First-principles data

Compound  System  Functional  Total spin population on the atoms of the first reactant
the transition state of the gas-phase ligand exchange RhHCl2 + SiH4 → RhH2Cl + SiH3Cl  triplet path  ωB97X-D3(BJ)  1.71